| crystal | space group | system | functional | remark | result | expt. |
|---|---|---|---|---|---|---|
| InAg2Sr2 | P4/mbm | - | DFT-HSE06 | - | density of states within about 0.2 eV of the Fermi level 0.448 states/eV per atom | - |
| Sc5SbSe5 | - | (100) surface slab, thickness ≈ 12 Å, indices referred to the ordered cell, Bi substituted for the outermost Sc | DFT-HSE06 | - | theoretical smallest direct gap 0.912 eV | - |
| Al3Cu4Ag | Pmma | point defect Cd_Ag, on 1 of 4 sublattice sites | DFT-r2SCAN | - | lattice constant a 8.554 Å; lattice constant b 5.568 Å; lattice constant c 4.499 Å; mean distance from the doped site to its 12 nearest neighbours 2.733 Å; change in volume per atom 0.726 % | - |
| AgPtF4 | Fmmm | point defect Rh_Pt, on 1 of 4 sublattice sites | HISS | doubtful: it relaxed to a cell whose proportions differ from the given one's by over 8% | density of states within about 0.4 eV of the Fermi level 0.000 states/eV per atom; net spin moment of the cell 3 μB; largest spin moment on one atom 1.433 μB | - |
| Sr2N2Cl | C2/c | (010)-oriented surface, 6.1-Å-thick slab | DFT-PBEsol | - | density of states within about 0.2 eV of the Fermi level 0.510 states/eV per atom | - |
| AlCoFe2 | F-43m | - | optB88-vdW | - | net moment 1.19 μB per atom | - |
| AlB5N6 | C2 | - | HISS | - | theoretical smallest direct gap 5.862 eV | - |
| RhRb3H6 | Fm-3m | (110)-oriented surface, 6.1-Å-thick slab | r²SCAN+rVV10 | - | ionization potential 3.25 eV | - |
| Co3Fe5B8 | Pm | neutral point defect V_Fe (site 3 of 5), 32-site supercell | DFT-r2SCAN | - | density of states within about 0.4 eV of the Fermi level 0.479 states/eV per atom; spin polarisation near the Fermi level -25.49 %; net spin moment of the cell 13.49 μB; largest spin moment on one atom 1.960 μB | - |
| BiHfCd | Fmmm | - | DFT-r2SCAN | - | theoretical band gap 0.00 eV | - |
| Nb2VWC3 | R3m | (11-20) surface, 4.6 Å film | optB88-vdW | - | density of states within about 0.2 eV of the Fermi level 0.782 states/eV per atom | - |
| CrAgSrTe3 | P21/m | (010)-oriented surface, 8.4-Å-thick slab | BEEF-vdW | - | net moment 0.50 μB per atom | - |
| Cu2SiS2Se | Imm2 | (010)-oriented surface, 22.0-Å-thick slab | vdW-DF-cx | doubtful: it includes the strain energy of another functional's geometry | surface energy 0.56 J/m² | - |
| BaSnO3 | R-3 | - | DD-RSH-CAM | - | theoretical widest gap near the Fermi level 5.893 eV; theoretical gap between filled and empty levels 5.893 eV | BaSnO3 (perovskite, Pm-3m): band gap = 3.1 eV |
| Rh5Nb4As5 | C2 | point defect Ni_Rh (7-fold site), on 1 of 10 sublattice sites | DFT-HSE06 | - | theoretical widest gap near the Fermi level 1.438 eV; theoretical gap between filled and empty levels 0.000 eV | - |
| Pd4CoFe5 | Pmmm | - | DFT-HSE06 | - | theoretical band gap 0.00 eV | - |
| NiCu3 | P4/mmm | (110) surface, 8.8 Å film | mBEEF | - | work function 4.70 eV | - |
| In3Rh7 | C2/m | (110)-oriented surface, 7.7-Å-thick slab | rMS-RPBEl | - | theoretical band gap 0.00 eV | - |
| AgCuAu2Sn2 | Cmme | (010) surface, 6.6 Å film | DFT-r2SCAN | - | surface energy 0.67 J/m² | - |
| SnCs2Br2Cl2I2 | Fmmm | - | DFT-PBEsol | - | highest zone-centre vibration of the computed cell 270.7 cm⁻¹; energy of mixing from Cs2SnBr4I2 and Cs2SnCl4I2 in the I4/mmm structure 2.517 meV/atom | - |
| Ga5Al3C6 | Pm | - | DFT-PBEsol | doubtful: two programs disagree under PBEsol | energy of formation 0.28 eV per atom | - |
| In4S3Se2Te | Cm | As substituting for Se (site 1 of 2), 1 in 6 | r²SCAN+D3(BJ) | - | density of states within about 0.4 eV of the Fermi level 0.256 states/eV per atom | - |
| Ni2Pt8RuIrSi8 | Pm | - | DFT-r2SCAN | - | density 12.76 g/cm³; mean distance to the nearest neighbour 2.436 Å; lattice constant a 6.293 Å; lattice constant b 7.380 Å; lattice constant c 6.361 Å; β of the conventional cell 104.7 ° | - |
| Pb3Mg2S3Se2 | C2/m | point defect Br_S (next to 3 Mg and 3 Pb), on 1 of 9 sublattice sites | LAK | doubtful: it includes the strain energy of another functional's geometry | substitution energy 0.70 eV | - |
| Cd2SrGe2 | I4/mmm | point defect Ga_Ge, on 1 of 10 sublattice sites | r²SCAN+SOC | - | density of states within about 0.4 eV of the Fermi level 0.286 states/eV per atom | - |
| BaNiF6 | R-3m | (11-20) surface, 11.0 Å film | r²SCAN+rVV10 | - | surface energy 0.41 J/m² | - |
| MoCsO3 | P21/m | - | DFT-HSE06 | - | largest spin moment on one atom 0.910 μB | - |
| ZnAu2Mg4 | R-3m | neutral point defect V_Au, pure-element reservoirs, 28-atom supercell | N12 | - | defect formation energy 1.49 eV | - |
| Ni2KSb2P2 | Immm | - | MACE-MPA-0 (machine-learned potential) | - | bulk modulus 44 GPa | - |
| Ga4AlP4As | I-4m2 | (100) surface, 3.9 Å film | DFT-HSE06 | - | theoretical smallest direct gap 2.735 eV | - |
| SnZnCs2Te4 | I-42m | (100)-oriented surface, 9.0-Å-thick slab | DFT-HSE06 | - | ionization potential 5.70 eV | - |
| Ti2HfN3 | P4/nmm | point defect O_N (next to 6 Ti), on 1 of 24 sublattice sites | r²SCAN+rVV10 | - | density of states within about 0.4 eV of the Fermi level 0.381 states/eV per atom | - |